- monoclinic Cd$_{3}$O$_{2}$S [Cc]: strained cells' levels (r2SCAN, without spin-orbit coupling) deformation potential constant E$_{1}$ for electrons 2.1 eV
- BaCaGe [Pnma]: HSE calculated band gap E$_{g}$ 0.67 eV
- rhombohedral Mg$_{3}$Ga$_{2}$S$_{6}$ [R3]: r²SCAN magnetic moment per atom 0.00 μB/atom
- monoclinic Hg$_{3}$Tl$_{3}$S [P2$_{1}$/m]: r²SCAN calculated band gap E$_{g}$ 0.00 eV